Calculated properties

According to rev-vdW-DF2, ZrCl4 adsorbed on bare Au(111) (coverage 0.86 per nm², intact) (remark: the real surface's reconstruction is left out) has a minimum Zr-Au distance between adsorbate Zr and surface Au of 2.88 Å.